a-InZnO (In:Zn = 1:2), O atom (bonded to 2 In and 2 Zn at 1.99 to 2.20 Å), defect-free, quenched sample 5 / HSE06 on r2SCAN geometries (remark: such values missed their lab check; a learned potential made the glass) / electric quadrupole coupling constant C_Q of the O-17 nucleus: -2.06 MHz
amorphous phase of In-Ga-Zn-O with 1:4:1 cation stoichiometry, O atom (bonded to 2 Ga and 1 Zn; 2.64 Å from the defect) at an O vacancy holding one H (charge +1; as H on metal; the missing O was bonded to 2 Ga and 1 Zn; nearest metals Ga at 1.7 Å, Ga at 2.2 Å, Zn at 2.7 Å, Ga at 2.9 Å and Ga at 3.5 Å) / HSE06 on r2SCAN geometries (remark: such values missed their lab check; a learned potential made the glass) / electric quadrupole coupling constant C_Q of the O-17 nucleus: 5.66 MHz
amorphous Ga-Zn oxide (Ga:Zn = 2:1), O atom (bonded to 1 Ga and 2 Zn; 3.79 Å from the defect) at an O vacancy holding two H (charge +2; as one H on metal and a hydroxyl; the missing O was bonded to 2 Ga and 2 Zn; nearest metals Ga at 1.7 Å, Ga at 2.3 Å, Zn at 2.4 Å, Zn at 2.5 Å and Ga at 3.5 Å) / HSE06 on r2SCAN geometries (remark: such values missed their lab check; a learned potential made the glass) / electric quadrupole coupling constant C_Q of the O-17 nucleus: 4.46 MHz
amorphous phase of In-Ga-Zn-O with 2:3:1 cation stoichiometry, O atom (bonded to 1 In and 2 Ga; 3.24 Å from the defect) at interstitial H (charge -1; as a hydroxyl; nearest metals Ga at 2.5 Å, In at 2.6 Å, In at 2.7 Å, In at 3.0 Å and In at 3.2 Å) / r2SCAN (remark: such values missed their lab check; a learned potential made the glass; it may ionize in a larger cell; metals trap two of the electrons, and in HSE06 such forms are almost never as stable as charge +1) / electric quadrupole coupling constant C_Q of the O-17 nucleus: 4.93 MHz / asymmetry parameter of the nuclear quadrupole interaction: 0.48
a-GaZnO (Ga:Zn = 1:1), O atom (bonded to 2 Ga and 1 Zn; 3.99 Å from the defect) at an O vacancy (charge +2; the missing O was bonded to 2 Ga and 2 Zn; nearest metals Ga at 1.8 Å, Ga at 2.0 Å, Zn at 2.1 Å, Zn at 2.6 Å and Zn at 3.4 Å) / r2SCAN (remark: such values missed their lab check; a learned potential made the glass) / electric quadrupole coupling constant C_Q of the O-17 nucleus: 5.79 MHz / asymmetry parameter of the nuclear quadrupole interaction: 0.19
amorphous phase of In-Ga-Zn-O with 2:1:2 cation stoichiometry, O atom (bonded to 3 In; 3.30 Å from the defect) at interstitial H (charge -1; as H on metal; nearest metals Ga at 1.6 Å, Ga at 1.9 Å, Zn at 3.1 Å, In at 3.1 Å and Ga at 3.4 Å) / LAK on r2SCAN geometries (remark: such values missed their lab check; a learned potential made the glass; usually not the lowest form at this charge; includes a lasting rearrangement of the glass) / electric quadrupole coupling constant C_Q of the O-17 nucleus: 3.57 MHz
a-InZnO (In:Zn = 5:1), O atom (bonded to 2 In and 2 Zn; 2.80 Å from the defect) at interstitial H (charge -1; as H on metal; nearest metals In at 1.9 Å, In at 1.9 Å, In at 3.2 Å, In at 3.2 Å and In at 3.5 Å) / r2SCAN (remark: such values missed their lab check; a learned potential made the glass; usually not the lowest form at this charge; includes a lasting rearrangement of the glass) / electric quadrupole coupling constant C_Q of the O-17 nucleus: -1.97 MHz / asymmetry parameter of the nuclear quadrupole interaction: 0.77
amorphous phase of In-Ga-Zn-O with 1:2:1 cation stoichiometry, O atom (bonded to 1 In and 2 Ga; 3.85 Å from the defect) at an O vacancy holding two H (charge 0; as two H on metals; the missing O was bonded to 1 In, 1 Ga and 1 Zn; nearest metals Zn at 1.8 Å, Ga at 2.1 Å, In at 2.6 Å, Ga at 3.1 Å and Ga at 3.2 Å) / r2SCAN (remark: such values missed their lab check; a learned potential made the glass) / electric quadrupole coupling constant C_Q of the O-17 nucleus: 5.72 MHz / asymmetry parameter of the nuclear quadrupole interaction: 0.15
amorphous In-Ga-Zn oxide (In:Ga:Zn = 1:3:6), O atom (bonded to 4 Zn; 3.50 Å from the defect) at interstitial H (charge +1; as a hydroxyl; nearest metals Ga at 2.4 Å, Ga at 2.5 Å, Zn at 2.8 Å, In at 3.4 Å and Zn at 3.5 Å) / HSE06 on r2SCAN geometries (remark: such values missed their lab check; a learned potential made the glass) / electric quadrupole coupling constant C_Q of the O-17 nucleus: 1.27 MHz
a-InZnO (In:Zn = 2:1), O atom (bonded to 1 In and 2 Zn; 2.08 Å from the defect) at an O vacancy (charge 0; the missing O was bonded to 2 In and 1 Zn; nearest metals In at 1.5 Å, In at 1.9 Å, Zn at 2.1 Å, Zn at 3.6 Å and In at 3.6 Å) / HSE06 on r2SCAN geometries (remark: such values missed their lab check; a learned potential made the glass; includes a lasting rearrangement of the glass) / electric quadrupole coupling constant C_Q of the O-17 nucleus: 4.90 MHz
amorphous phase of In-Ga-Zn-O with 4:1:1 cation stoichiometry, O atom (bonded to 3 In and 1 Zn; 2.65 Å from the defect) at an O vacancy holding two H (charge 0; as two H on metals; the missing O was bonded to 3 In; nearest metals In at 2.1 Å, In at 2.2 Å, In at 2.2 Å, In at 3.0 Å and In at 3.4 Å) / HSE06 on r2SCAN geometries (remark: such values missed their lab check; a learned potential made the glass) / electric quadrupole coupling constant C_Q of the O-17 nucleus: -1.49 MHz
amorphous phase of In-Ga-Zn-O with 5:1:6 cation stoichiometry, O atom (bonded to 2 In and 2 Zn; 2.94 Å from the defect) at an O vacancy with one H 2.5 Å away (charge -1; as H on metal; the missing O was bonded to 3 In; the metals nearest to the vacant site are In at 1.9 Å, In at 2.2 Å, In at 2.4 Å, In at 2.5 Å and Ga at 3.6 Å) / LAK on r2SCAN geometries (remark: such values missed their lab check; a learned potential made the glass; it may ionize in a larger cell; metals trap two of the electrons, and in HSE06 such forms are almost never as stable as charge +1; includes a lasting rearrangement of the glass) / electric quadrupole coupling constant C_Q of the O-17 nucleus: -1.18 MHz
a-GaZnO (Ga:Zn = 5:1), O atom (bonded to 3 Ga; 2.83 Å from the defect) at an O vacancy holding one H (charge -1; as H on metal; the missing O was bonded to 3 Ga; nearest metals Ga at 1.6 Å, Ga at 1.7 Å, Ga at 2.2 Å, Ga at 3.2 Å and Ga at 3.3 Å) / LAK on r2SCAN geometries (remark: such values missed their lab check; a learned potential made the glass; metals trap two of the electrons) / electric quadrupole coupling constant C_Q of the O-17 nucleus: 5.73 MHz
amorphous In-Ga oxide (In:Ga = 1:5), O atom (bonded to 3 Ga; 2.55 Å from the defect) at an O vacancy (charge +2; the missing O was bonded to 3 Ga; nearest metals Ga at 2.2 Å, Ga at 2.6 Å, Ga at 2.9 Å, Ga at 3.1 Å and Ga at 3.1 Å) / r2SCAN (remark: such values missed their lab check; a learned potential made the glass) / electric quadrupole coupling constant C_Q of the O-17 nucleus: 6.71 MHz / asymmetry parameter of the nuclear quadrupole interaction: 0.15
amorphous phase of In-Ga-Zn-O with 3:1:2 cation stoichiometry, O atom (neighbours Ga at 1.83 Å (which has 4 O), Ga at 1.96 Å (4 O), In at 2.16 Å (4 O); 2.37 Å from the defect) at interstitial H (charge -1; as H on metal; nearest metals Ga at 1.7 Å, In at 1.9 Å, In at 2.3 Å, Zn at 3.2 Å and Ga at 3.5 Å) / HSE06 on r2SCAN geometries (remark: such values missed their lab check; a learned potential made the glass; usually not the lowest form at this charge) / electric quadrupole coupling constant C_Q of the O-17 nucleus: 4.78 MHz / asymmetry parameter of the nuclear quadrupole interaction: 0.33
amorphous In₂O₃, O atom (bonded to 4 In at 2.19 to 2.27 Å), defect-free, quenched sample 5 / r2SCAN (remark: such values missed their lab check; a learned potential made the glass) / electric quadrupole coupling constant C_Q of the O-17 nucleus: 0.75 MHz / asymmetry parameter of the nuclear quadrupole interaction: 0.84
amorphous In-Zn oxide (In:Zn = 1:5), O atom (bonded to 2 In and 2 Zn; 3.48 Å from the defect) at interstitial H (charge -1; as a hydroxyl; nearest metals Zn at 2.0 Å, Zn at 2.3 Å, Zn at 2.5 Å, Zn at 2.5 Å and Zn at 2.8 Å) / HSE06 on r2SCAN geometries (remark: such values missed their lab check; a learned potential made the glass; it may ionize in a larger cell; metals trap two of the electrons, and in HSE06 such forms are almost never as stable as charge +1) / electric quadrupole coupling constant C_Q of the O-17 nucleus: -1.78 MHz
amorphous phase of In-Ga-Zn-O with 3:2:1 cation stoichiometry, O atom (neighbours Ga at 1.85 Å (which has 4 O), In at 2.19 Å (6 O), In at 2.22 Å (4 O); 3.24 Å from the defect) at an O vacancy (charge 0; the missing O was bonded to 3 In and 1 Zn; nearest metals In at 1.9 Å, Zn at 1.9 Å, In at 2.1 Å, In at 3.2 Å and Zn at 3.5 Å) / LAK on r2SCAN geometries (remark: such values missed their lab check; a learned potential made the glass; it may ionize in a larger cell) / electric quadrupole coupling constant C_Q of the O-17 nucleus: 4.58 MHz / asymmetry parameter of the nuclear quadrupole interaction: 0.65
a-GaZnO (Ga:Zn = 1:5), O atom (bonded to 1 Ga and 2 Zn; 2.81 Å from the defect) at an O vacancy holding one H (charge +1; as H on metal; the missing O was bonded to 4 Zn; nearest metals Zn at 1.8 Å, Zn at 1.9 Å, Zn at 2.6 Å, Zn at 2.7 Å and Zn at 3.1 Å) / LAK on r2SCAN geometries (remark: such values missed their lab check; a learned potential made the glass) / electric quadrupole coupling constant C_Q of the O-17 nucleus: 3.25 MHz
a-InGaO (In:Ga = 3:1), O atom (bonded to 4 In; 3.93 Å from the defect) at interstitial H (charge +1; as a hydroxyl; nearest metals In at 2.4 Å, In at 2.6 Å, In at 2.6 Å, In at 2.8 Å and In at 2.9 Å) / HSE06 on r2SCAN geometries (remark: such values missed their lab check; a learned potential made the glass) / electric quadrupole coupling constant C_Q of the O-17 nucleus: -2.89 MHz
a-InGaO (In:Ga = 2:1), O atom (bonded to 2 In and 1 Ga; 3.38 Å from the defect) at interstitial H (charge +1; as a hydroxyl; nearest metals Ga at 2.4 Å, In at 2.6 Å, Ga at 2.8 Å, Ga at 2.9 Å and In at 3.0 Å) / HSE06 on r2SCAN geometries (remark: such values missed their lab check; a learned potential made the glass) / electric quadrupole coupling constant C_Q of the O-17 nucleus: 4.66 MHz
amorphous Ga₂O₃, O atom (bonded to 3 Ga; 3.09 Å from the defect) at an O vacancy (charge +2; the missing O was bonded to 2 Ga; nearest metals Ga at 2.5 Å, Ga at 2.9 Å, Ga at 3.2 Å, Ga at 3.4 Å and Ga at 3.6 Å) / LAK on r2SCAN geometries (remark: such values missed their lab check; a learned potential made the glass; includes a lasting rearrangement of the glass) / electric quadrupole coupling constant C_Q of the O-17 nucleus: 5.44 MHz
amorphous InGaZnO4 of low density (5.24 g/cm³), O atom (bonded to 1 In and 2 Ga; 3.53 Å from the defect) at an O vacancy with one H 3.9 Å away (charge -1; as H on metal; the missing O was bonded to 2 In and 1 Ga; the metals nearest to the vacant site are In at 1.6 Å, In at 2.0 Å, In at 2.9 Å, In at 3.5 Å and Ga at 3.5 Å) / r2SCAN (remark: such values missed their lab check; a learned potential made the glass; metals trap two of the electrons, and in HSE06 such forms are almost never as stable as charge +1; the sign means little, as η is near 1) / electric quadrupole coupling constant C_Q of the O-17 nucleus: 4.81 MHz / asymmetry parameter of the nuclear quadrupole interaction: 0.97
a-InZnO (In:Zn = 1:1), O atom (bonded to 3 In and 1 Zn; 3.94 Å from the defect) at an O vacancy holding one H (charge -1; as H on metal; the missing O was bonded to 1 In and 2 Zn; nearest metals Zn at 1.7 Å, Zn at 1.9 Å, In at 2.1 Å, Zn at 3.3 Å and Zn at 3.5 Å) / r2SCAN (remark: such values missed their lab check; a learned potential made the glass; it may ionize in a larger cell; metals trap two of the electrons, and in HSE06 such forms are almost never as stable as charge +1) / electric quadrupole coupling constant C_Q of the O-17 nucleus: 1.40 MHz / asymmetry parameter of the nuclear quadrupole interaction: 0.84